a-Sc2O3, one H2 molecule, at one cell's bottleneck, in a ring of 3 Sc and 3 O atoms, centred 1.83 Å from the nearest atom of the undisturbed glass, closest contact H to O 1.87 Å
functional: r2SCAN on r2SCAN+rVV10 geometries
remark: not checked against measurements; a learned potential made the glass; bonds of the glass change; for the intact gas, which may also react with the glass
permeation barrier (highest point on the lowest-barrier path through the glass, relative to the free gas): 2.15 eV
diffusion energy barrier ΔE_diff (top of the easiest pathway through the glass, with the lowest-energy site as zero): 1.35 eV

amorphous La2Si2O7, one He atom, at one cell's bottleneck, in a ring of 4 La and 4 O atoms, centred 1.65 Å from the nearest atom of the undisturbed glass, closest contact He to O 2.08 Å
functional: PBE0-D3(BJ) on r2SCAN+rVV10 geometries
remark: not checked against measurements; a learned potential made the glass; bonds of the glass change
permeation barrier (highest point on the lowest-barrier path through the glass, relative to the free gas): 0.81 eV
diffusion energy barrier ΔE_diff (top of the easiest pathway through the glass, with the lowest-energy site as zero): 0.71 eV

a-SnO2, one Ne atom, at one cell's bottleneck, in a ring of 6 Sn and 6 O atoms, centred 1.53 Å from the nearest atom of the undisturbed glass, closest contact Ne to O 2.14 Å
functional: PBE0-D3(BJ) on r2SCAN+rVV10 geometries
remark: not checked against measurements; a learned potential made the glass; bonds of the glass change
permeation barrier (highest point on the lowest-barrier path through the glass, relative to the free gas): 2.67 eV
diffusion energy barrier ΔE_diff (top of the easiest pathway through the glass, with the lowest-energy site as zero): 2.69 eV

a-TiSi2O6, one CO molecule, at one cell's bottleneck, in a ring of 3 Ti, 4 Si and 7 O atoms, centred 2.13 Å from the nearest atom of the undisturbed glass, closest contact C to O 2.46 Å
functional: r2SCAN+rVV10
remark: not checked against measurements; a learned potential made the glass
permeation barrier (highest point on the lowest-barrier path through the glass, relative to the free gas): 1.07 eV
zero-point energy correction to the permeation barrier: 0.06 eV

a-As2Se3, one H2O molecule, single-cell bottleneck, center-to-nearest-atom distance 2.18 Å in the pristine glass, closest approach 2.28 Å between H and Se
functional: rev-vdW-DF2 on r2SCAN+rVV10 geometries
remark: not checked against measurements; a learned potential made the glass
permeation barrier (highest point on the lowest-barrier path through the glass, relative to the free gas): 0.02 eV
diffusion energy barrier ΔE_diff (top of the easiest pathway through the glass, with the lowest-energy site as zero): 0.59 eV